Relaxed structures from a DFT study of interstitial Cu near the interface of amorphous Al2O3 on amorphous InGaZn4O7

They can include metastable forms and reference structures, such as a clean host or a free molecule. Learned potentials proposed many of the starting structures, and made any amorphous part.

A periodic cell (Al52CuGa11In11O155Zn44, charge +3), relaxed in r2SCAN:
274
Lattice="11 0 0 0 11 0 0 0 25.5228" pbc="T T T"
O 2.202 0.321 0.04
Zn 3.602 4.398 0.045
Al 3.641 1.356 0.05
Zn 0.576 1.339 0.186
O 5.556 3.921 0.161
O 8.573 7.746 0.195
Zn 2.318 6.925 0.305
Al 10.702 4.591 0.359
Zn 10.545 7.904 0.418
Zn 5.11 8.645 0.378
Ga 6.669 0.506 0.505
In 7.553 5.816 0.628
O 7.018 9.732 0.6
O 3.225 8.819 0.786
Zn 8.632 2.333 1.397
O 3.007 5.6 1.453
O 6.033 7.201 1.454
O 3.981 1.882 1.712
O 10.433 1.575 1.827
O 6.898 1.369 2.119
O 7.772 4.02 2.054
O 0.86 7.621 2.111
In 7.752 8.459 2.134
In 5.728 3.203 2.247
O 10.85 4.491 2.158
Zn 4.474 6.52 2.384
Zn 1.353 5.731 2.565
Zn 2.371 8.874 2.596
O 8.741 6.654 2.664
Zn 10.682 10.907 2.745
Ga 3.059 0.958 3.029
O 9.532 9.381 3.001
O 1.669 10.677 3.025
Zn 0.325 2.794 3.165
O 4.88 4.869 3.329
Zn 10.46 7.658 3.509
O 3.798 7.899 3.644
In 8.936 4.824 3.65
O 6.952 9.595 3.703
Zn 6.306 0.611 3.828
O 2.151 2.411 3.821
O 4.386 10.98 3.849
O 5.527 2.483 4.35
O 1.923 5.477 4.46
Zn 5.264 8.933 4.452
In 3.399 3.867 4.613
Ga 8.67 10.005 4.639
O 10.185 3.372 4.724
O 10.292 0.175 4.802
Zn 5.74 5.745 4.838
O 0.943 8.402 4.867
Zn 1.098 10.363 5.009
O 9.931 6.34 5.137
Zn 2.617 7.298 5.097
O 7.554 5.007 5.301
O 7.684 0.446 5.383
O 6.34 7.365 5.631
Zn 4.252 0.471 5.723
In 0.358 4.835 5.768
Zn 9.424 1.557 5.916
Ga 8.132 6.869 5.942
O 8.899 8.671 5.913
In 6.428 3.208 6.12
O 4.614 4.641 6.075
O 2.388 0.179 6.208
O 5.046 9.713 6.23
In 10.786 7.993 6.584
O 1.778 3.555 6.675
O 3.276 7.675 6.888
Zn 6.632 10.739 6.876
O 5.392 1.414 7.039
Zn 1.468 1.628 6.982
O 8.201 2.483 7.135
Zn 5.317 8.079 7.274
Zn 2.777 9.564 7.434
O 0.537 6.176 7.473
O 10.665 1.423 7.603
O 8.587 6.834 7.833
O 0.817 9.302 7.751
Zn 4.588 5.052 7.955
O 6.16 3.94 8.159
Zn 2.279 6.8 8.273
O 6.735 9.601 8.434
Zn 4.179 1.206 8.541
Zn 9.692 2.867 8.537
Ga 1.916 3.804 8.525
Zn 7.232 5.494 8.642
O 5.591 6.656 8.623
Zn 0.032 10.795 8.643
Zn 6.95 2.265 8.717
O 2.501 2.089 8.903
Zn 10.184 5.743 8.933
O 3.782 10.327 8.929
O 3.069 5.074 9.159
In 8.255 8.442 9.221
O 8.71 4.494 9.347
O 0.303 3.978 9.374
O 9.456 10.1 9.708
O 5.66 1.383 9.928
O 8.514 2.031 10.041
O 2.513 7.605 9.975
Zn 5.66 10.298 9.955
O 10.408 7.129 10.297
O 1.117 10.933 10.3
Zn 5.228 7.134 10.434
Ga 8.51 0.354 10.749
In 2.865 9.583 10.722
O 7.357 7.431 10.847
In 2.122 1.658 10.984
Ga 8.361 3.667 11.072
Ga 1.085 7.23 11.052
O 4.856 8.886 11.106
O 6.541 3.924 11.328
Zn 0.319 4.35 11.323
Zn 3.373 5.045 11.266
Ga 5.375 2.456 11.394
Zn 10.777 9.947 11.389
O 3.67 3.147 11.521
O 7.14 10.411 11.489
O 9.538 4.912 11.828
Zn 9.024 6.978 11.815
O 3.458 0.29 11.859
O 1.605 5.697 12.044
O 1.242 8.784 12.029
O 0.682 2.637 12.14
O 9.675 0.403 12.214
O 4.834 6.099 12.173
Zn 6.412 8.672 12.238
Zn 6.552 5.291 12.736
O 9.526 8.725 12.665
O 8.415 2.639 12.867
O 5.606 1.644 13.148
Ga 10.16 2.018 13.146
Zn 8.391 10.158 13.197
Al 4.109 0.5 13.456
O 8.027 6.254 13.601
Zn 0.138 8.583 13.696
Zn 9.602 5.183 13.789
O 2.885 7.397 13.892
Al 1.776 5.959 13.974
Cu 4.501 6.438 14.039
Ga 7.099 2.418 14.129
Zn 1.576 2.595 14.144
Zn 4.314 3.218 14.099
O 0.077 6.654 14.14
O 6.386 8.307 14.123
O 2.707 4.395 14.178
O 0.203 1.156 14.341
O 6.192 4.1 14.331
O 3.212 1.626 14.377
O 10.513 3.666 14.391
O 4.265 9.954 14.351
O 7.256 10.701 14.603
O 1.317 9.612 14.839
Al 2.921 8.868 14.911
Al 7.631 7.328 14.983
Al 5.848 9.755 15.228
Al 0.382 10.963 15.546
O 7.815 1.925 15.77
O 4.296 5.785 15.827
O 1.63 5.905 15.866
O 9.15 7.75 15.853
O 9.7 10.387 15.911
Al 8.138 0.22 16.03
Al 0.023 6.747 15.992
Al 10.758 3.758 16.123
Al 2.831 4.468 16.09
Al 5.941 4.754 16.081
O 1.485 3.2 16.22
O 4.618 3.33 16.174
O 6.734 6.404 16.159
O 5.383 0.179 16.535
O 10.07 5.376 16.566
O 3.212 8.317 16.562
O 6.527 8.942 16.673
O 7.422 4.179 16.998
O 0.353 8.197 17.041
Al 9.747 8.968 16.992
O 0.87 0.52 17.056
Al 4.855 1.807 17.096
O 9.852 2.853 17.267
Al 3.55 6.555 17.413
Al 1.623 1.964 17.524
Al 7.967 2.532 17.567
Al 8.611 5.327 17.605
O 7.765 0.09 17.758
O 3.066 4.805 17.828
Al 6.458 7.473 17.769
Al 1.929 8.65 17.824
O 3.301 1.526 17.904
Al 6.115 10.28 17.988
O 6.173 2.365 18.195
O 5.088 6.475 18.346
O 7.823 6.614 18.518
O 2.462 7.215 18.631
O 9.478 9.452 18.669
O 2.256 10.046 18.805
O 1.128 2.971 18.879
O 5.909 8.804 19.011
Al 10.228 3.074 19.132
O 9.217 4.589 19.14
Al 3.365 0.351 19.244
O 8.787 1.94 19.151
O 5.127 0.155 19.326
Al 8.97 0.175 19.283
Al 2.534 4.222 19.418
Al 5.761 3.119 19.724
O 3.954 3.151 20.047
O 6.493 4.713 20.048
O 1.171 5.296 20.057
Al 5.226 5.949 20.057
O 0.742 8.421 20.11
Al 10.012 8.53 20.07
Al 8.202 5.635 20.181
O 10.696 0.265 20.251
Al 2.045 6.974 20.338
Al 1.21 10.149 20.41
O 9.314 7.032 20.463
O 3.597 5.615 20.602
Al 5.033 8.673 20.563
O 7.761 10.798 20.563
O 2.465 0.438 20.772
Al 6.123 0.376 20.901
O 10.6 3.021 20.945
O 3.303 8.369 20.972
O 5.89 2.099 21.147
O 5.875 7.189 21.155
Al 0.633 4.357 21.425
Al 10.773 1.423 21.687
O 9.555 9.208 21.659
O 5.302 9.999 21.662
Al 4.213 2.674 21.829
O 8.413 5.557 22.039
O 2.256 3.751 22.054
O 1.85 6.641 22.136
Al 9.046 7.31 22.201
Al 8.414 10.483 22.24
O 0.974 10.079 22.346
O 9.252 1.128 22.521
Al 3.322 5.362 22.504
Al 2.373 0.331 22.574
Al 2.981 8.1 22.747
O 3.971 1.172 22.761
O 4.739 4.115 22.791
O 6.844 0.345 22.978
O 1.091 1.621 22.957
O 10.839 4.802 22.967
O 7.647 7.959 23.001
O 4.229 6.865 23.141
Al 5.989 7.248 23.071
Al 9.001 4.576 23.342
O 10.453 7.5 23.287
O 7.583 3.394 23.391
Al 10.634 9.325 23.374
Al 5.079 10.585 23.392
Al 7.917 1.674 23.544
O 3.27 9.869 23.501
Al 0.836 6.362 23.656
Al 1.672 3.276 23.79
O 8.975 9.955 23.911
Al 6.064 4.232 23.973
O 2.319 5.113 24.095
O 5.777 8.886 24.102
O 6.54 5.903 24.194
O 1.949 7.882 24.221
Al 7.717 8.89 24.567
O 3.051 2.747 24.768
Al 2.138 9.58 25.026
O 5.069 0.424 25.09
O 0.426 3.175 25.127
O 9.098 4.745 25.128
O 0.314 9.557 25.092
O 8.033 1.486 25.272
O 0.377 6.152 25.438

A periodic cell (Al52CuGa11In11O155Zn44, charge +4, net moment 1 μB), relaxed in r2SCAN:
274
Lattice="11 0 0 0 11 0 0 0 25.5228" pbc="T T T"
Zn 3.577 4.422 0.03
O 2.167 0.333 0.078
Al 3.634 1.375 0.073
O 5.535 3.938 0.164
O 8.552 7.732 0.185
Zn 0.627 1.451 0.296
Al 10.669 4.578 0.369
Zn 2.216 6.976 0.416
Zn 5.142 8.624 0.405
Ga 6.669 0.514 0.516
Zn 10.47 7.778 0.477
In 7.514 5.8 0.625
O 7.053 9.745 0.603
O 3.256 8.828 0.813
Zn 8.617 2.337 1.429
O 2.997 5.605 1.45
O 6.043 7.197 1.488
O 3.962 1.888 1.733
O 10.433 1.588 1.866
O 6.887 1.388 2.124
O 7.759 4.038 2.059
O 0.883 7.604 2.072
In 7.764 8.463 2.148
O 10.847 4.479 2.161
In 5.705 3.212 2.269
Zn 4.463 6.509 2.4
Zn 1.364 5.688 2.6
O 8.798 6.67 2.632
Zn 2.379 8.891 2.648
Zn 10.714 10.927 2.811
O 9.554 9.393 2.986
Ga 3.063 0.959 3.072
O 1.677 10.677 3.06
Zn 0.326 2.794 3.215
O 4.849 4.862 3.353
Zn 10.479 7.665 3.516
In 8.943 4.84 3.649
O 3.807 7.903 3.647
O 6.971 9.63 3.703
Zn 6.313 0.625 3.837
O 2.152 2.418 3.839
O 4.404 10.975 3.853
O 5.539 2.478 4.37
O 1.927 5.472 4.476
Zn 5.282 8.938 4.458
Ga 8.685 10.002 4.636
O 10.174 3.361 4.743
In 3.389 3.856 4.678
O 10.303 0.173 4.825
Zn 5.724 5.75 4.846
O 0.933 8.38 4.836
O 9.943 6.312 5.118
Zn 2.615 7.297 5.096
Zn 1.084 10.33 5.125
O 7.55 5.011 5.276
O 7.725 0.471 5.39
O 6.34 7.373 5.604
Zn 4.297 0.492 5.733
In 0.357 4.823 5.786
Zn 9.436 1.555 5.928
Ga 8.124 6.85 5.942
O 8.903 8.651 5.873
In 6.443 3.237 6.136
O 4.639 4.629 6.107
O 2.436 0.221 6.198
O 5.108 9.742 6.226
In 10.773 7.953 6.581
O 1.82 3.569 6.667
O 3.276 7.732 6.861
Zn 6.674 10.767 6.896
Zn 1.505 1.64 7.008
O 5.433 1.44 7.056
O 8.205 2.467 7.138
Zn 5.327 8.11 7.265
Zn 2.763 9.591 7.439
O 0.582 6.175 7.462
O 0.763 9.45 7.55
O 10.675 1.469 7.576
O 8.667 6.828 7.784
Zn 4.66 5.064 7.987
O 6.26 4.005 8.183
Zn 2.352 6.782 8.245
O 6.797 9.601 8.427
Zn 4.209 1.215 8.547
Ga 1.967 3.829 8.524
Zn 9.732 2.865 8.572
O 5.562 6.701 8.586
Zn 0.007 10.827 8.637
Zn 6.973 2.307 8.748
Zn 7.279 5.599 8.842
O 2.534 2.106 8.889
Zn 10.22 5.726 8.929
O 3.802 10.335 8.91
O 3.115 5.098 9.161
In 8.343 8.435 9.185
O 8.772 4.447 9.34
O 0.361 3.987 9.381
O 9.459 10.124 9.719
O 5.69 1.375 9.934
O 2.425 7.687 9.895
Zn 5.68 10.275 9.905
O 8.521 1.999 10.057
O 10.398 7.154 10.247
O 1.115 10.973 10.265
Zn 5.399 7.138 10.461
O 7.451 7.092 10.53
In 2.839 9.608 10.69
Ga 8.472 0.33 10.789
In 2.127 1.685 10.973
Ga 1.063 7.257 11.024
Ga 8.387 3.654 11.082
O 4.838 8.882 11.057
O 6.561 3.918 11.305
Zn 0.346 4.367 11.335
Zn 3.411 5.088 11.284
Ga 5.383 2.464 11.388
Zn 10.783 9.984 11.386
O 3.682 3.169 11.516
O 7.128 10.3 11.499
O 3.461 0.3 11.84
O 9.555 4.918 11.824
Zn 8.978 6.963 11.767
O 1.619 5.735 12.023
O 1.228 8.81 12.006
O 0.671 2.635 12.131
O 4.869 6.138 12.156
O 9.639 0.374 12.254
Zn 6.03 8.928 12.482
O 9.51 8.665 12.638
Zn 6.554 5.29 12.714
O 8.411 2.636 12.854
O 5.617 1.634 13.134
Ga 10.151 2.016 13.148
Zn 8.394 10.072 13.211
Al 4.098 0.536 13.441
O 8.011 6.27 13.588
Zn 0.131 8.565 13.667
Zn 9.614 5.219 13.777
O 2.882 7.423 13.881
Al 1.805 5.989 13.969
Ga 7.092 2.443 14.116
Zn 1.567 2.619 14.132
Zn 4.307 3.248 14.079
Cu 4.556 6.547 14.055
O 2.7 4.411 14.172
O 0.092 6.646 14.155
O 6.245 8.218 14.206
O 0.207 1.173 14.341
O 6.184 4.106 14.318
O 4.263 9.966 14.304
O 3.207 1.653 14.365
O 10.486 3.67 14.377
O 7.232 10.585 14.618
O 1.293 9.617 14.82
Al 2.895 8.88 14.884
Al 7.617 7.308 14.992
Al 5.782 9.746 15.302
Al 0.376 10.97 15.535
O 7.777 1.883 15.745
O 4.327 5.789 15.837
O 9.122 7.768 15.848
O 1.671 5.935 15.885
O 9.697 10.394 15.906
Al 8.12 0.186 16.012
Al 0.051 6.731 16.001
Al 10.736 3.749 16.105
Al 2.845 4.473 16.084
Al 5.928 4.746 16.077
O 1.474 3.219 16.213
O 4.615 3.319 16.165
O 6.791 6.368 16.204
O 5.353 0.154 16.547
O 3.225 8.352 16.54
O 10.063 5.375 16.557
O 6.476 8.915 16.715
O 0.878 0.517 17.046
O 7.406 4.138 16.988
O 0.35 8.196 17.032
Al 9.748 8.969 16.979
Al 4.845 1.803 17.085
O 9.838 2.827 17.241
Al 3.554 6.546 17.396
Al 1.614 1.971 17.502
Al 7.955 2.5 17.55
Al 8.57 5.327 17.567
O 7.75 0.069 17.748
O 3.077 4.793 17.831
Al 6.459 7.459 17.802
Al 1.935 8.651 17.79
O 3.292 1.534 17.901
Al 6.109 10.257 18.002
O 6.161 2.336 18.201
O 5.072 6.494 18.374
O 7.811 6.591 18.547
O 2.457 7.215 18.607
O 9.472 9.44 18.665
O 2.244 10.037 18.791
O 1.114 2.968 18.87
O 8.785 1.914 19.137
Al 10.209 3.063 19.098
O 9.202 4.573 19.108
O 5.955 8.801 19.064
Al 3.348 0.345 19.22
O 5.106 0.131 19.32
Al 8.961 0.154 19.277
Al 2.517 4.206 19.395
Al 5.751 3.112 19.72
O 3.946 3.164 20.054
O 6.474 4.706 20.056
O 1.169 5.294 20.056
Al 5.211 5.947 20.073
O 0.732 8.399 20.096
Al 10.005 8.502 20.055
Al 8.195 5.61 20.159
O 10.698 0.24 20.27
Al 2.037 6.97 20.313
Al 1.22 10.125 20.383
O 9.303 7.012 20.47
O 3.579 5.64 20.627
Al 5.035 8.678 20.579
O 7.76 10.798 20.58
O 2.466 0.431 20.756
Al 6.107 0.365 20.859
O 10.572 3.014 20.921
O 3.292 8.399 20.947
O 5.876 2.082 21.149
O 5.837 7.183 21.2
Al 0.616 4.332 21.397
Al 10.749 1.428 21.666
O 9.566 9.203 21.652
O 5.305 10.012 21.681
Al 4.203 2.68 21.827
O 2.233 3.744 22.049
O 8.381 5.534 22.037
O 1.825 6.685 22.142
Al 9.005 7.267 22.194
O 1.055 9.972 22.323
Al 8.422 10.482 22.254
Al 2.378 0.33 22.546
O 9.246 1.129 22.531
Al 3.301 5.388 22.501
Al 2.918 8.159 22.697
O 3.96 1.182 22.774
O 4.712 4.133 22.796
O 1.077 1.585 22.93
O 10.822 4.767 22.947
O 7.639 7.992 22.995
O 6.876 0.305 23.055
Al 5.958 7.282 23.093
O 4.163 6.933 23.168
Al 10.647 9.24 23.247
Al 8.981 4.555 23.335
O 10.433 7.437 23.255
O 7.557 3.384 23.404
Al 5.105 10.597 23.409
O 3.286 9.877 23.526
Al 7.921 1.67 23.57
Al 0.801 6.291 23.636
Al 1.651 3.263 23.765
O 9.072 9.925 23.929
Al 6.043 4.242 23.971
O 2.292 5.119 24.075
O 5.78 8.896 24.129
O 6.502 5.921 24.191
O 1.906 7.899 24.262
Al 7.74 8.91 24.568
O 3.007 2.75 24.789
O 0.435 9.322 24.99
O 5.055 0.433 25.112
O 0.397 3.189 25.102
O 9.076 4.751 25.12
Al 2.266 9.627 25.059
O 8.052 1.486 25.296
O 0.359 6.121 25.421

A periodic cell (Al52CuGa11In11O155Zn44, net moment 1 μB), relaxed in r2SCAN:
274
Lattice="11 0 0 0 11 0 0 0 25.5228" pbc="T T T"
Al 3.614 1.348 0.034
Zn 3.542 4.377 0.057
Zn 0.549 1.328 0.221
O 5.492 3.87 0.164
O 8.556 7.747 0.174
Al 10.672 4.565 0.352
Zn 2.223 6.977 0.41
Zn 5.079 8.633 0.406
Ga 6.634 0.493 0.519
Zn 10.502 7.888 0.466
O 6.999 9.724 0.589
In 7.556 5.808 0.686
O 3.195 8.845 0.794
Zn 8.607 2.305 1.423
O 2.982 5.59 1.441
O 6.002 7.198 1.435
O 3.937 1.875 1.687
O 10.41 1.55 1.826
O 6.862 1.372 2.114
O 7.737 3.976 2.061
O 10.842 4.46 2.138
O 0.874 7.594 2.081
In 7.744 8.446 2.14
In 5.678 3.19 2.28
Zn 4.456 6.507 2.388
O 8.677 6.582 2.544
Zn 1.345 5.677 2.592
Zn 2.359 8.899 2.646
Zn 10.715 10.895 2.799
Ga 3.05 0.959 3.049
O 9.546 9.351 2.973
O 1.673 10.687 3.018
Zn 0.328 2.768 3.174
O 4.873 4.872 3.332
Zn 10.509 7.686 3.533
In 8.94 4.811 3.632
O 3.803 7.911 3.614
O 6.969 9.594 3.671
Zn 6.345 0.61 3.833
O 2.159 2.438 3.798
O 4.422 10.971 3.775
O 5.446 2.484 4.411
Zn 5.236 9.01 4.419
O 1.941 5.477 4.453
Ga 8.674 10.029 4.626
O 10.195 3.368 4.711
In 3.417 3.857 4.689
O 10.306 0.179 4.793
Zn 5.752 5.787 4.821
O 0.967 8.413 4.821
O 9.948 6.35 5.023
Zn 2.623 7.291 5.072
Zn 1.073 10.371 5.189
O 7.69 0.468 5.347
O 7.568 5.027 5.266
O 6.391 7.422 5.541
Zn 4.37 0.664 5.628
In 0.364 4.848 5.764
Zn 9.459 1.626 5.883
Ga 8.165 6.885 5.899
O 8.943 8.691 5.875
O 2.512 0.337 6.108
O 4.673 4.695 6.09
In 6.476 3.283 6.166
O 5.031 9.815 6.199
In 10.82 8.021 6.585
O 1.879 3.624 6.653
O 3.312 7.742 6.813
Zn 6.654 10.829 6.887
Zn 1.544 1.701 6.956
O 5.458 1.505 7.053
O 8.236 2.515 7.135
Zn 5.392 8.163 7.183
Zn 2.974 9.676 7.274
O 0.606 6.227 7.428
O 0.885 9.571 7.42
O 10.75 1.537 7.576
O 8.728 6.86 7.731
Zn 4.699 5.151 7.963
O 6.265 4.066 8.22
Zn 2.38 6.849 8.21
O 6.783 9.661 8.411
Zn 4.256 1.263 8.543
Zn 9.736 2.932 8.507
Ga 1.998 3.878 8.51
O 5.625 6.79 8.499
Zn 0.103 10.886 8.584
Zn 7.022 2.364 8.745
Zn 7.327 5.649 8.799
O 2.6 2.179 8.926
Zn 10.265 5.771 8.908
O 3.873 10.379 8.879
O 3.144 5.16 9.136
In 8.372 8.52 9.079
O 0.423 4.057 9.415
O 8.818 4.516 9.354
O 9.559 10.157 9.647
O 5.713 1.451 9.925
O 2.401 7.741 9.866
Zn 5.721 10.302 10.018
O 8.607 2.092 10.061
O 10.453 7.176 10.245
O 1.143 0.028 10.262
Zn 5.566 7.321 10.338
O 7.549 7.127 10.405
In 2.827 9.678 10.582
Ga 8.574 0.396 10.707
In 2.164 1.751 10.976
Ga 1.095 7.286 11.039
Ga 8.437 3.74 11.085
O 4.765 8.912 11.131
Zn 3.485 5.155 11.159
O 7.197 10.414 11.315
Ga 5.447 2.521 11.375
O 6.625 3.957 11.391
Zn 0.402 4.428 11.359
Zn 10.792 9.984 11.362
O 3.752 3.248 11.619
Zn 8.983 6.975 11.706
O 3.49 0.345 11.782
O 9.614 4.986 11.856
O 4.929 6.211 11.907
O 1.213 8.838 12.027
O 0.691 2.667 12.145
O 1.706 5.793 12.065
O 9.675 0.352 12.217
O 9.434 8.633 12.664
Zn 6.446 5.383 12.785
Zn 4.613 7.99 12.777
O 8.479 2.684 12.888
Zn 8.017 9.873 12.976
O 5.655 1.636 13.119
Ga 10.165 1.948 13.076
Al 4.121 0.579 13.38
O 8.002 6.263 13.634
Zn 0.05 8.572 13.675
Zn 9.657 5.295 13.802
Zn 4.281 3.307 13.933
O 2.968 7.569 13.887
Al 1.973 6.076 13.982
Ga 7.118 2.45 14.091
Zn 1.528 2.714 14.134
O 3.17 1.708 14.243
O 6.177 8.217 14.235
O 6.178 4.083 14.336
O 2.723 4.467 14.265
O 0.248 6.68 14.293
O 4.219 10.029 14.293
O 0.141 1.284 14.427
O 10.59 3.797 14.41
O 7.218 10.528 14.608
O 1.211 9.681 14.792
Cu 4.918 6.979 14.94
Al 2.825 9.014 14.915
Al 7.594 7.313 15.01
Al 5.748 9.748 15.28
Al 0.335 0.023 15.547
O 7.771 1.854 15.739
O 9.033 7.831 15.886
Al 8.104 0.15 15.976
O 9.701 10.42 15.96
O 4.589 3.228 16.148
Al 10.749 3.764 16.132
Al 5.95 4.663 16.09
O 4.373 5.635 16.087
O 1.892 6.016 16.076
Al 0.244 6.692 16.113
Al 2.939 4.37 16.157
O 1.485 3.228 16.278
O 6.865 6.317 16.283
O 5.33 0.139 16.554
O 10.129 5.417 16.64
O 3.19 8.531 16.552
O 6.368 8.884 16.736
O 7.435 4.101 16.993
Al 9.751 8.969 16.982
O 0.911 0.505 17.056
Al 4.827 1.762 17.102
O 0.358 8.21 17.067
O 9.851 2.822 17.248
Al 7.967 2.467 17.533
Al 3.457 6.379 17.515
Al 1.605 1.967 17.554
Al 8.541 5.367 17.559
O 7.731 0.029 17.731
Al 1.955 8.693 17.813
O 3.282 1.514 17.945
Al 6.417 7.452 17.856
O 3.071 4.652 17.966
Al 6.079 10.239 18.008
O 6.155 2.316 18.195
O 5.01 6.525 18.46
O 7.77 6.583 18.613
O 2.413 7.224 18.631
O 9.476 9.42 18.679
O 1.085 2.907 18.95
O 2.222 10.043 18.867
O 8.775 1.889 19.119
Al 10.188 3.059 19.121
O 9.17 4.562 19.103
O 5.969 8.805 19.105
O 5.096 0.129 19.347
Al 8.948 0.129 19.266
Al 3.335 0.348 19.287
Al 2.503 4.143 19.552
Al 5.745 3.06 19.725
O 3.945 3.054 20.124
O 6.451 4.656 20.059
O 1.12 5.295 20.058
Al 5.192 5.894 20.111
Al 9.999 8.486 20.076
Al 8.188 5.601 20.178
O 0.724 8.407 20.165
O 10.671 0.252 20.27
Al 1.996 6.966 20.346
Al 1.177 10.14 20.447
O 9.36 6.964 20.485
O 3.558 5.544 20.633
Al 5.027 8.614 20.596
O 7.752 10.777 20.562
O 2.443 0.416 20.818
Al 6.112 0.318 20.907
O 10.51 3.034 20.955
O 3.298 8.312 20.989
O 5.929 2.05 21.16
O 5.85 7.129 21.203
Al 0.533 4.385 21.428
O 9.512 9.172 21.648
Al 10.735 1.432 21.682
O 5.286 9.955 21.678
Al 4.291 2.599 21.867
O 2.151 3.77 22.021
O 8.347 5.541 22.038
O 1.817 6.628 22.146
Al 9.023 7.289 22.206
Al 8.405 10.466 22.239
O 0.938 10.064 22.379
O 9.222 1.117 22.524
Al 3.266 5.316 22.516
Al 2.341 0.31 22.612
O 3.97 1.122 22.781
O 4.707 4.07 22.81
Al 2.965 8.05 22.769
O 1.061 1.615 22.933
O 6.828 0.304 22.984
O 10.757 4.819 22.97
O 7.621 7.936 23.011
Al 5.967 7.202 23.106
O 4.202 6.806 23.162
O 10.429 7.487 23.289
O 7.534 3.366 23.398
Al 8.931 4.574 23.358
Al 10.612 9.299 23.404
Al 5.058 10.534 23.408
O 3.249 9.824 23.494
Al 7.887 1.648 23.554
Al 0.81 6.346 23.679
Al 1.631 3.256 23.768
O 8.959 9.939 23.905
Al 6.024 4.206 24.014
O 2.26 5.072 24.085
O 5.742 8.848 24.111
O 6.533 5.865 24.217
O 1.932 7.847 24.243
Al 7.694 8.879 24.571
O 3.024 2.73 24.73
Al 2.112 9.559 25.026
O 5.04 0.396 25.089
O 0.39 3.152 25.103
O 9.06 4.716 25.135
O 0.291 9.522 25.107
O 8.005 1.463 25.276
O 0.329 6.133 25.437
O 2.167 0.322 25.466
